First-principles data

formula & case & theory & remark & E_c (intrinsic, max. path slope, forward) [MV/cm] & ideal coercive field from the steepest point of the switching energy profile, backward [MV/cm] \\
\hline
polar orthorhombic (Pca21) ZrO2 with Ba on 3.12% of the cation sites and compensating vacancies on 1.56% of the O sites & (001) film at +3% biaxial strain, one quasi-random Zr31BaO63 cell, uniform polarization reversal with oxygen crossing the cation planes, through Pbcm & r2SCAN+rVV10 & this method missed its lab check; real films switch at far lower fields & 13.8 & 13.8 \\
polar orthorhombic (Pca21) ZrO2 with Ge on 6.25% of the cation sites & (001) film at +2% biaxial strain, one quasi-random Zr30Ge2O64 cell, uniform polarization reversal with oxygen crossing the cation planes, through Pbcm & r2SCAN+rVV10 & this method missed its lab check; real films switch at far lower fields & 18.4 & 19.0 \\
polar orthorhombic (Pca21) HfO2 with Y on 6.25% of the cation sites and compensating vacancies on 1.56% of the O sites, with the dopants filling adjacent cation planes in turn, normal to the polar phase's b axis & stress-free, Hf30Y2O63 cell, uniform polarization reversal with oxygen crossing the cation planes, through Pbcm & GGA-PBEsol & the same calculation in r2SCAN+rVV10 missed its lab check; real films switch at far lower fields & 18.7 & 18.6 \\
polar o-HfO2 with 3.12% of the cations replaced by Ca and 1.56% of the O sites left vacant as compensation & (111) film at -2% biaxial strain, one quasi-random Hf31CaO63 cell, uniform polarization reversal through the tetragonal structure & r2SCAN+rVV10 & this method missed its lab check; the tetragonal structure is no minimum here, so the path may pass by others; real films switch at far lower fields & 13.4 & 10.4 \\
polar Pca2₁ phase of ZrO2 with 6.25 cat.% La and 6.25 cat.% Nb & stress-free, one quasi-random Zr28La2Nb2O64 cell, uniform polarization reversal with oxygen crossing the cation planes, through Pbcm & DFT-LDA & the same calculation in r2SCAN+rVV10 missed its lab check; real films switch at far lower fields & 14.2 & 13.9 \\
calcium- and hafnium-codoped wurtzite GaN, with 25% and 25% of cation sites occupied, respectively & stress-free, one quasi-random Ga24Ca12Hf12N48 cell, uniform polarization reversal through the layered hexagonal structure & r2SCAN+rVV10 & this method missed its lab check; real films switch at far lower fields & 12.1 & 13.1 \\
Y,Ti-codoped polar orthorhombic (Pca2_1) HfO2 with Y on 6.25% and Ti on 3.12% of the cation sites and compensating vacancies on 1.56% of the O sites & stress-free, one quasi-random Hf29Y2TiO63 cell, uniform polarization reversal with oxygen crossing the cation planes, through Pbcm & DFT-LDA & the same calculation in r2SCAN+rVV10 missed its lab check; real films switch at far lower fields & 18.4 & 19.3 \\
polar o-Hf0.5Zr0.5O2 with 6.25% of the cations replaced by Y and 1.56% of the O sites left vacant as compensation & stress-free, one quasi-random Hf15Zr15Y2O63 cell, uniform polarization reversal with oxygen crossing the cation planes, through Pbcm & r2SCAN meta-GGA & the same calculation in r2SCAN+rVV10 missed its lab check; real films switch at far lower fields & 17.8 & 17.0 \\
polar orthorhombic (Pca21) HfO2 with Sn on 25% of the cation sites & stress-free, one quasi-random Hf24Sn8O64 cell, uniform polarization reversal with the polar and spacer layers swapping roles & DFT-LDA & the same calculation in r2SCAN+rVV10 missed its lab check; real films switch at far lower fields & 9.2 & 9.3 \\
wurtzite AlN doped with Sc (16.7% of all cation sites), with the dopants restricted to alternating c-planes & stress-free, Al40Sc8N48 cell, uniform polarization reversal through the layered hexagonal structure & r2SCAN meta-GGA & the same calculation in r2SCAN+rVV10 missed its lab check; real films switch at far lower fields & 24.3 & 24.1 \\
polar Pca2₁ phase of HfO2 with 3.12 cat.% In and 3.12 cat.% Ta & stress-free, one quasi-random Hf30InTaO64 cell, uniform polarization reversal with the polar and spacer layers swapping roles & DFT-LDA & the same calculation in r2SCAN+rVV10 missed its lab check; real films switch at far lower fields & 20.2 & 20.1 \\
Al,Ga-codoped polar orthorhombic (Pca2_1) Hf0.5Zr0.5O2 with Al on 3.12% and Ga on 3.12% of the cation sites and compensating vacancies on 1.56% of the O sites & stress-free, one quasi-random Hf15Zr15AlGaO63 cell, uniform polarization reversal through the tetragonal structure & r2SCAN+rVV10 & this method missed its lab check; the tetragonal structure is distorted; real films switch at far lower fields & 8.5 & 5.3 \\